Calculated properties

Compound	System	Functional	Remark	Thermochemical threshold Eth(0 K) [eV]
gas-phase dissociative electron attachment e⁻ + PtHMe(cod) → PtH(cod)⁻ (rearranged) + CH3	cod: 1,5-cyclooctadiene	PBE0-D3(BJ)//ωB97X-D3(BJ)	not checked against measurements	1.98
gas-phase ion-pair formation e⁻ + AlMe2(OPh) → AlMe(OPh)⁺ (rearranged) + CH3⁻ + e⁻	-	CCSD(T)//ωB97X-D3(BJ)	not checked against measurements	9.89
gas-phase dissociative electron attachment e⁻ + ScEt2(OH) → ScEt(OH) + C2H5⁻	-	B2GP-PLYP-D3(BJ)//ωB97X-D3(BJ)	not checked against measurements	3.12
gas-phase dissociative electron attachment e⁻ + TePhCl → TePh + Cl⁻	-	r2SCAN-D4//ωB97X-D3(BJ)	not checked against measurements	-1.01
e⁻ + MoCl5(hmds) → MoCl5⁻ + hmds (gas-phase DEA)	hmds: bis(trimethylsilyl)amido	PBE0-D3(BJ)//ωB97X-D3(BJ)	not checked against measurements; the double hybrid and the other functionals disagree	-2.70
process e⁻ + Fe(CO)(NO)2 → Fe(NO)2⁻ + CO (DEA, gas phase)	-	B2GP-PLYP-D3(BJ)//ωB97X-D3(BJ)	not checked against measurements	-0.97
the gas-phase dissociative electron attachment e⁻ + MnCp(CO)(PF3) → MnCp(CO) + PF3⁻	-	B2GP-PLYP-D3(BJ)//ωB97X-D3(BJ)	not checked against measurements; a ground state's spin is unsure; spin-contaminated	1.92
the gas-phase dissociative electron attachment e⁻ + Ni(C2H4)(CO)2 → Ni(CO)2⁻ + C2H4	-	CCSD(T)//ωB97X-D3(BJ)	not checked against measurements; some of this molecule's thresholds have a large triples correction; spin-contaminated	1.11
process e⁻ + NbCl5(OH2) → NbCl5⁻ + H2O (DEA, gas phase)	-	CCSD(T)//ωB97X-D3(BJ)	not checked against measurements	-2.58
YCl2 + rearranged NiPr2⁺ + 2e⁻ channel in the electron ionization of gas-phase YCl2(NiPr2)	-	ωB97M-V//ωB97X-D3(BJ)	not checked against measurements	8.56
gas-phase dissociative ionization e⁻ + BMe3(NHMe2) → BMe2(NHMe2)⁺ + CH3 + 2 e⁻	-	PBE0-D3(BJ)//ωB97X-D3(BJ)	not checked against measurements	8.24
gas-phase ion-pair formation e⁻ + In(NHMe)3 → In(NHMe)2⁻ + NHMe⁺ (rearranged) + e⁻	-	CCSD(T)//ωB97X-D3(BJ)	not checked against measurements	6.75
reaction C2F5CH2OH(g) + e⁻ → C2F5(g) + CH2OH⁺(g) + 2e⁻	parent molecule: 2,2,3,3,3-pentafluoro-1-propanol	CCSD(T)//ωB97X-D3(BJ)	-	11.49
the gas-phase dissociative ionization e⁻ + SiF3(hmds) → SiF2(hmds)⁺ (rearranged) + F + 2 e⁻	hmds: bis(trimethylsilyl)amido	ωB97M-V//ωB97X-D3(BJ)	not checked against measurements	12.32
gas-phase dissociative ionization e⁻ + Pt(CO)3(PMe3) → Pt(CO)2(PMe3) + CO⁺ + 2 e⁻	-	PBE0-D3(BJ)//ωB97X-D3(BJ)	not checked against measurements	14.88
dissociative electron attachment to gas-phase TaF4(NCO) yielding TaF3(NCO)⁻ + F	-	CCSD(T)//ωB97X-D3(BJ)	not checked against measurements	3.84
the gas-phase dissociative ionization e⁻ + InMe2(OAc) → InMe2⁺ + OAc + 2 e⁻	-	CCSD(T)//ωB97X-D3(BJ)	not checked against measurements	10.56
gas-phase dissociative ionization e⁻ + GaMe2(NC4H8) → GaMe(NC4H8)⁺ + CH3 + 2 e⁻	ligand: pyrrolidino	CCSD(T)//ωB97X-D3(BJ)	not checked against measurements	9.31
gas-phase dissociative electron attachment e⁻ + SeMe(OSiMe3) → Se(OSiMe3)⁻ + CH3	-	CCSD(T)//ωB97X-D3(BJ)	not checked against measurements	0.48
gas-phase dissociative electron attachment e⁻ + S(NEt2)2 → S(NEt2) + NEt2⁻	-	PBE0-D3(BJ)//ωB97X-D3(BJ)	not checked against measurements	1.28
process e⁻ + Ni(CO)2(N2) → Ni(CO)2⁻ + N2 (DEA, gas phase)	-	CCSD(T)//ωB97X-D3(BJ)	not checked against measurements; some of this molecule's thresholds have a large triples correction; spin-contaminated	0.31
gas-phase ion-pair formation e⁻ + SnMe3(NiPr2) → SnMe2(NiPr2)⁺ + CH3⁻ + e⁻	-	ωB97M-V//ωB97X-D3(BJ)	not checked against measurements	8.61
gas-phase dissociative ionization e⁻ + NMe3 → NMe2⁺ (rearranged) + CH3 + 2 e⁻	parent molecule: trimethylamine	PBE0-D3(BJ)//ωB97X-D3(BJ)	-	9.05
gas-phase ion-pair formation e⁻ + GeH3(hmds) → GeH3⁻ + hmds⁺ (rearranged) + e⁻	hmds: bis(trimethylsilyl)amido	B2GP-PLYP-D3(BJ)//ωB97X-D3(BJ)	not checked against measurements	7.94